DFT results

Au3InSbBi (P21/m), (010)-oriented surface, 6.1-Å-thick slab by AM05 (remark: doubtful) => electronic DOS in a window of about ±0.2 eV centered on the Fermi energy 0.341 states/eV per atom
Ga2AlAsSb2 (Cm) by optB88-vdW => calculated max. energy gap near E_F 0.227 eV, calculated energy separation between the highest filled and lowest empty states 0.227 eV
Au2In2SnBi (R3m), neutral Bi-on-In antisite (4-fold site), 24-atom cell, from the pure elements by DFT-PBEsol => ΔE_f 0.58 eV
Sr14CaMg (P4/mmm), neutral H interstitial defect (H(i)), supercell size: 32 atoms by DFT-HSE06 => electronic DOS in a window of about ±0.4 eV centered on the Fermi energy 0.987 states/eV per atom
FrCuO2 (Cmcm) by DFT-HSE06 => volume 23.1 A^3/atom
BaMg2Te2S (Imm2) by r2SCAN+D3(BJ) => calculated bandgap 1.43 eV
TiTaMoIr, (110)-oriented film, approximately 9 Å thick, with Rh on the outermost Ir sites by DFT-PBEsol => mean nearest-neighbor separation 2.630 Å, thickness between the outermost atoms 6.557 Å, substituent–host NN distance in the slab 2.597 Å
Fr2NiF6 (Fm-3m), neutral H interstitial defect (H(i)), supercell size: 36 atoms by DFT-r2SCAN => total magnetic moment per cell 1.002 μB, highest spin moment of any atom 0.366 μB
Co7Al11Ge (P-1), well-separated dopants by DFT-PBEsol => electronic DOS in a window of about ±0.4 eV centered on the Fermi energy 0.512 states/eV per atom, defect pairing energy (negative when pairing is favourable) 0.029 eV
GaPbIO6 (P312), (11-20)-oriented surface, 10.3-Å-thick slab by DFT-r2SCAN => E_vac − E_VBM 7.46 eV
ordered In0.75Al0.25Sb (R3m) by DD-r2SCANH => calculated max. energy gap near E_F 0.706 eV, calculated energy separation between the highest filled and lowest empty states 0.706 eV
ordered SrPtGa0.5Al0.5 (Ibam), (110)-oriented surface, 11.4-Å-thick slab by BEEF-vdW => electronic DOS in a window of about ±0.2 eV centered on the Fermi energy 0.604 states/eV per atom
CdZn2S2Se (P63mc), neutral Se vacancy (V(Se)), supercell size: 48 atoms by DFT-HSE06 => avg. 1NN radial relaxation around the defect (+ outward, − inward) -0.237 Å, largest atomic shift in the host crystal 0.917 Å
Cs2MoOF5 (I4mm), (100) surface, 12.9 Å film by DFT-PBEsol => net spin moment 0.11 μB/atom
NbRu3 (P63/mmc), (0001) surface, 6.5 Å film by rMS-RPBEl (remark: doubtful: it includes the strain energy of another functional's geometry) => surface formation energy 2.41 J/m^2
Ru2RhCoAl4 (R3m), (11-20) surface, 8.3 Å film by DFT-HSE06 => calculated bandgap 0.00 eV
Sn2NiF6, Cr on the Ni site (Cr(Ni)) in a sheet, 1 out of 4 by LDA+U => work function φ 4.47 eV
Li2CaZrAs4 (P4mm) by rev-vdW-DF2 (remark: doubtful: it includes the strain energy of another functional's geometry) => formation enthalpy -0.84 eV/atom
TaN (P-62m), Ag substituting for Ta (3-fold site), 5.56% Ag by DFT-r2SCAN => cell length a 5.223 Å, lattice constant c 2.901 Å, ⟨d_NN⟩ (dopant site, 3-fold coordination) 2.180 Å, per-atom volume change ΔV/V_0 0.573 %
La2SbTe3 (P4/nmm), (100)-oriented surface, 8.8-Å-thick slab by MACE-MPA-0 (machine-learned potential) => surface formation energy 0.56 J/m^2
BaLa2O2 (I4/mmm), (101) surface, 4.1 Å film by DFT-r2SCAN => mean nearest-neighbor separation 2.647 Å, film thickness t from the outermost nuclear positions 1.908 Å, shortest nearest-neighbor distance 2.262 Å
Cs2PtSSe (Imm2) by r2SCAN+D3(BJ) => calculated max. energy gap near E_F 1.374 eV, calculated energy separation between the highest filled and lowest empty states 1.374 eV
Ca2Au4AgGa3 (P-4m2), Al on the Ga site (Al(Ga)) (8-fold site), 8.33% Al substitution by DFT-r2SCAN => electronic DOS in a window of about ±0.4 eV centered on the Fermi energy 0.390 states/eV per atom
Ba2AuP, (110)-oriented film, thickness: approx. 8 Å, indexing: ordered cell, substitution: Sb for outermost P by DFT-PBEsol => E_vac − E_VBM 3.15 eV
CsSnSb (C2/m), (110)-oriented surface, 8.4-Å-thick slab by DFT-HSE06 => electron affinity χ 3.00 eV
Co4Ni (I4/m) by DFT-r2SCAN => electronic DOS in a window of about ±0.4 eV centered on the Fermi energy 0.892 states/eV per atom, near-E_F spin polarization -71.36 %, VRH shear modulus G 86.28 GPa, Young's modulus (Voigt–Reuss–Hill average) 228.2 GPa, stiffness matrix element C11 299.5 GPa, stiffness matrix element C12 151.6 GPa
Cd2SeTe (P4/nmm) by DFT-r2SCAN => formation enthalpy -0.50 eV/atom
La2PdSi3 (P6/mmm), As on the Si site (As(Si)), 1 out of 12 by r2SCAN+rVV10+SOC => electronic DOS in a window of about ±0.4 eV centered on the Fermi energy 0.388 states/eV per atom
Ni5Ge (Cmme), (110)-oriented surface, 8.1-Å-thick slab by HSEsol (remark: doubtful) => work function φ 4.71 eV
Rb2NbO3F (I4mm), (100)-oriented surface, 6.0-Å-thick slab by DFT-HSE06 => electron affinity χ 2.31 eV
C54 TiSi2 (Fddd), Ir substituting for Si, 1 in 24 by DFT-HSE06 => substitution energy 0.96 eV
TaPt2Pd (Pmmn), (001)-oriented surface, 14.5-Å-thick slab by HISS => calculated bandgap 0.00 eV